formula & case & method & remark & indium-115 quadrupolar coupling C_Q [MHz] & ηQ \\
\hline
amorphous In-Ga oxide (In:Ga = 2:1) & In atom (neighbours O at 2.07, 2.13, 2.19, 2.20 and 2.25 Å; H at 1.85 Å; nearest metal In at 3.13 Å; 1.85 Å from the defect) at interstitial H (charge -1; as H on metal; nearest metals In at 1.9 Å, Ga at 2.4 Å, In at 2.6 Å, Ga at 2.9 Å and In at 3.0 Å) & LAK on r²SCAN geometries & such values missed their lab check, which had only other elements; a learned potential made the glass; usually not the lowest form at this charge & -121 & 0.53 \\